Computed values

At the PBEsol level, SnZnO$_{3}$ in R32, #155 shows a directional harmonic mean hole mass ⟨1/m$_{h}$*⟩⁻¹ of 1.602 m₀.
At the r2SCAN level, LuAlO3 in P63/mmc shows a directional harmonic mean hole mass ⟨1/m$_{h}$*⟩⁻¹ of 1.207 m₀.
At the r2SCAN level, AlScLa$_{2}$Se$_{6}$ in P4/mmm, #123 shows a directional harmonic mean hole mass ⟨1/m$_{h}$*⟩⁻¹ of 0.415 m₀.
At the LDA level, B2 AuCs (under 4 GPa) shows a directional harmonic mean hole mass ⟨1/m$_{h}$*⟩⁻¹ of 0.102 m₀.
At the r2SCAN level, monoclinic Na$_{2}$CO$_{3}$ (remark: doubtful) shows a directional harmonic mean hole mass ⟨1/m$_{h}$*⟩⁻¹ of 3.090 m₀.
According to PBEsol, ordered ZnGa$_{1.5}$Al$_{0.5}$O$_{4}$ in R-3m, #166 (-1.5% (0001) biaxial strain) has a directional harmonic mean hole mass ⟨1/m$_{h}$*⟩⁻¹ of 1.899 m₀, an elastic strain energy of 6.078 meV atom⁻¹ and an average in-plane normal stress (+ tensile, − compressive) of -6.197 GPa.
According to PBEsol, ordered Ga$_{0.2}$Al$_{0.8}$P in R3m, #160 has a directional harmonic mean hole mass ⟨1/m$_{h}$*⟩⁻¹ of 0.315 m₀.
According to PBE, TlCl in Cmcm (+1% biaxial strain in the (100) plane, other dimensions held) has a directional harmonic mean hole mass ⟨1/m$_{h}$*⟩⁻¹ of 0.472 m₀. As measured, unstrained TlCl (phase not stated) has a hole mass of 0.98 m_e (transverse, polaron mass, 100 ellipsoid, at 5 K or lower, cyclotron resonance).
According to r2SCAN, AlIn$_{2}$YN$_{4}$ in I4/mmm, #139 has a directional harmonic mean hole mass ⟨1/m$_{h}$*⟩⁻¹ of 0.550 m₀.
According to PBEsol, SnZrPb$_{2}$O$_{6}$ in P4mm, #99 (-1% (110) biaxial strain) has a directional harmonic mean hole mass ⟨1/m$_{h}$*⟩⁻¹ of 1.006 m₀, an elastic strain energy of 2.562 meV atom⁻¹ and an average in-plane normal stress (+ tensile, − compressive) of -2.689 GPa.
According to PBE, ordered Mg$_{0.5}$Zn$_{0.5}$S$_{0.75}$Te$_{0.25}$ in P3m1, #156 has a directional harmonic mean hole mass ⟨1/m$_{h}$*⟩⁻¹ of 0.412 m₀.
At the PBE level, ordered Si$_{0.5}$Ge$_{1.5}$N$_{2}$O in P1, #1 (-0.8% [010] uniaxial strain) (remark: doubtful) shows a directional harmonic mean hole mass ⟨1/m$_{h}$*⟩⁻¹ of 2.761 m₀.